With HSE06 ΔSCF on r2SCAN+rVV10 geometries, we obtain for a surface Hf atom (bonded to 6 O, and to Cl of the adsorbate; 1.1 Å below the adsorbate-free surface's top heavy atom) beside reacted SiMe3Cl (split into C3H9Si (on O) and Cl (on Hf)) on hydroxylated monoclinic HfO2(001), with 7.6 bridging OH per nm² (coverage 0.95 per nm²) (remark: its lab check passed, but had no case like this; other products may be lower; less sure for a transition metal in a compound) a core-level Hf 4f7/2 binding-energy shift (relative to the substrate's own line) of -0.11 eV.

With r2SCAN ΔSCF on r2SCAN+rVV10 geometries, we obtain for a Hf atom (in Cl3Hf; bonded to 3 Cl, and to 2 N of the surface) of the adsorbed product of the step N-H* + HfCl4 → N-HfCl3* + HCl on Si(100)-(2×1):H,NH2 with one of each on every dimer and all NH2 along the same edge of the row (coverage 0.85 per nm²) (remark: not checked against measurements; the product may have lower forms; less sure, as electrons probably drifted into a level that the hole pulls down; less sure for a transition metal in a compound) a core-level Hf 4f7/2 binding-energy shift (relative to Hf bonded to 4 Cl in gaseous HfCl4) of -3.49 eV and a final-state (screening) part of the Hf 4f7/2 shift (relative to Hf bonded to 4 Cl in gaseous HfCl4) of -1.68 eV.

Calculations on a Hf atom (in C3H9HfO3; bonded to 3 O, and to 3 O of the surface) of reacted Hf(OMe)4 (split into C3H9HfO3 (on O and Si) and CH3O (on Si)) on dehydrated a-SiO2 surface carrying free OH groups (1.4 per nm²) alongside strained, exposed Si atoms (coverage 0.69 per nm²) with r2SCAN ΔSCF on r2SCAN+rVV10 geometries (remark: not checked against measurements; one small patch, and a learned potential made the glass; the surface is metastable, as it has a lower form; other products may be lower; less sure for a transition metal in a compound) yield a core-level Hf 4f7/2 binding-energy shift (relative to Hf bonded to 4 O in gaseous Hf(OMe)4) of 0.29 eV, an initial-state part of the Hf 4f7/2 shift (relative to Hf bonded to 4 O in gaseous Hf(OMe)4) of 1.02 eV and a final-state (screening) part of the Hf 4f7/2 shift (relative to Hf bonded to 4 O in gaseous Hf(OMe)4) of -0.73 eV.

Calculations on a Hf atom (in C9H24HfN3; bonded to 3 N, and to 3 O of the surface) of the adsorbed product of the step Hf(NEtMe)4 → Hf(NEtMe)3* + NEtMe* on bare m-ZrO2(-111) surface (coverage 0.75 per nm²) with HSE06 ΔSCF on r2SCAN+rVV10 geometries (remark: not checked against measurements; the product may have lower forms; less sure for a transition metal in a compound) yield a core-level Hf 4f7/2 binding-energy shift (relative to Hf bonded to 4 N in gaseous Hf(NEtMe)4) of 1.04 eV.

Calculations on a Hf atom (in C6H18HfN3; bonded to 3 N, and to 3 Ir of the surface) of the adsorbed product of the step Hf(NMe2)4 → Hf(NMe2)3* + NMe2* on bare Ir(111) surface (coverage 0.98 per nm²) with r2SCAN ΔSCF on r2SCAN+rVV10 geometries (remark: not checked against measurements; the product may have lower forms; less sure for a transition metal in a compound) yield a core-level Hf 4f7/2 binding-energy shift (relative to Hf bonded to 4 N in gaseous Hf(NMe2)4, after adding the adsorbate-free surface's work function) of 0.40 eV, an initial-state part of the Hf 4f7/2 shift (relative to Hf bonded to 4 N in gaseous Hf(NMe2)4, after adding the adsorbate-free surface's work function) of 2.71 eV and a final-state (screening) part of the Hf 4f7/2 shift (relative to Hf bonded to 4 N in gaseous Hf(NMe2)4, after adding the adsorbate-free surface's work function) of -2.31 eV.

With PBEsol ΔSCF on r2SCAN+rVV10 geometries, we obtain for a Hf atom (bonded to 4 F, and to W of the surface) of intact adsorbed HfF4 on bare W(110) surface (coverage 0.88 per nm²) (remark: not checked against measurements; less sure for a transition metal in a compound) a core-level Hf 4f7/2 binding-energy shift (relative to Hf bonded to 4 F in gaseous HfF4, after adding the adsorbate-free surface's work function) of -4.42 eV.

Calculations on a Hf atom (bonded to 3 N and 5 C, and to N of the surface) of intact adsorbed HfCp(NMe2)3 on bare TiN(100) (coverage 0.86 per nm²) with r2SCAN ΔSCF on r2SCAN+rVV10 geometries (remark: not checked against measurements; less sure for a transition metal in a compound) yield a core-level Hf 4f7/2 binding-energy shift (relative to Hf bonded to 3 N and 5 C in gaseous HfCp(NMe2)3, after adding the adsorbate-free surface's work function) of -1.28 eV, an initial-state part of the Hf 4f7/2 shift (relative to Hf bonded to 3 N and 5 C in gaseous HfCp(NMe2)3, after adding the adsorbate-free surface's work function) of 1.59 eV and a final-state (screening) part of the Hf 4f7/2 shift (relative to Hf bonded to 3 N and 5 C in gaseous HfCp(NMe2)3, after adding the adsorbate-free surface's work function) of -2.87 eV.

With PBEsol ΔSCF on r2SCAN+rVV10 geometries, we obtain for a Hf atom (in Cl2H2HfN; bonded to N and 2 Cl, and to 4 N of the surface) of the adsorbed product of the step N-HfCl3* + NH3 → N-HfCl2(NH2)* + HCl (earlier: HfCl4 binds at N-H and loses Cl as HCl) on (0001) surface of β-Si3N4 with NH2 and NH coverages of 6.0 and 6.0 nm⁻² (coverage 0.67 per nm²) (remark: not checked against measurements; the product may have lower forms; less sure for a transition metal in a compound) a core-level Hf 4f7/2 binding-energy shift (relative to Hf bonded to 4 Cl in gaseous HfCl4) of -4.35 eV.

With r2SCAN ΔSCF on r2SCAN+rVV10 geometries, we obtain for a Hf atom (in C6H18HfN3; bonded to 3 N, and to 2 O of the surface) of the adsorbed product of the step O-H* + Hf(NMe2)4 → O-Hf(NMe2)3* + HNMe2 on hydroxylated bixbyite In2O3(111) substrate with 3.4 × 10¹⁴ bridging OH groups/cm² (coverage 0.56 per nm²) (remark: not checked against measurements; the product may have lower forms; less sure for a transition metal in a compound) a core-level Hf 4f7/2 binding-energy shift (relative to Hf bonded to 4 N in gaseous Hf(NMe2)4) of -0.56 eV, an initial-state part of the Hf 4f7/2 shift (relative to Hf bonded to 4 N in gaseous Hf(NMe2)4) of 0.25 eV and a final-state (screening) part of the Hf 4f7/2 shift (relative to Hf bonded to 4 N in gaseous Hf(NMe2)4) of -0.81 eV.

With PBEsol ΔSCF on r2SCAN+rVV10 geometries, we obtain for a Hf atom (bonded to 4 Br, and to 4 Ru of the surface) of intact adsorbed HfBr4 on bare Ru(0001) (coverage 0.99 per nm²) (remark: not checked against measurements; less sure for a transition metal in a compound) a core-level Hf 4f7/2 binding-energy shift (relative to Hf bonded to 4 Br in gaseous HfBr4, after adding the adsorbate-free surface's work function) of -3.19 eV.

With PBEsol ΔSCF on r2SCAN+rVV10 geometries, we obtain for a Hf atom (in Cl3Hf; bonded to 3 Cl, and to 3 O of the surface) of the adsorbed product of the step O-H* + HfCl4 → O-HfCl3* + HCl on hydroxylated MgO(111), with 13.1 bridging OH per nm² (coverage 1.09 per nm²) (remark: not checked against measurements; the product may have lower forms; less sure for a transition metal in a compound) a core-level Hf 4f7/2 binding-energy shift (relative to Hf bonded to 4 Cl in gaseous HfCl4) of -4.85 eV.

With HSE06 ΔSCF on r2SCAN+rVV10 geometries, we obtain for a Hf atom (bonded to 4 Br) of gaseous hafnium tetrabromide (HfBr4) (isolated molecule) (remark: its lab check passed, but lacked some of these elements; less sure for a transition metal in a compound) a core-level Hf 4f7/2 binding-energy shift (relative to Hf bonded to 4 Cl in gaseous HfCl4) of -0.39 eV.